| compound | theory | distance to the nearest Ru atom (at the easiest hop's saddle) [Å] | height above the clean surface's outermost atom (at the easiest hop's saddle) [Å] | Bader charge (at the easiest hop's saddle) [e] | magnitude of its Hirshfeld spin moment (at the easiest hop's saddle) [μB] |
|---|---|---|---|---|---|
| a single Sb adatom on Ru(0001) | r²SCAN+rVV10 | 2.57 | 2.15 | 0.17 | 0.00 |